Calculated properties

| Crystal | Symmetry | Case | Method | Remark | Isotropic hyperfine coupling constant of ⁶⁷Zn [MHz] | ⁶⁷Zn dipolar hyperfine coupling T (A∥ = a$_{iso}$ + 2T) [MHz] |
|---|---|---|---|---|---|---|
| OZn | - | defect pair of Zn-site Al and a missing Zn atom, charge 0, spin 1/2, about C1 symmetry, nucleus: Zn with 4 O at 1.97 to 1.98 Å, 4.81 Å from the atom with the most spin | HSE06 | the isotropic part lacks core polarization | -1.64 | 0.33 |
| monoclinic GaInO$_{4}$Zn | P2/m | defect pair of O-site N and a Zn-on-Ga antisite, Ga and Zn ordered in rows, charge +3, spin 1/2, on the O site with 1 Ga and 3 In at a mean 2.15 Å, about C1 symmetry, nucleus: Zn with 4 O at 1.94 to 2.19 Å, 3.01 Å from the atom with the most spin | DD-PBE0 on HSE06 geometries | the isotropic part lacks core polarization | 12.1 | 1.40 |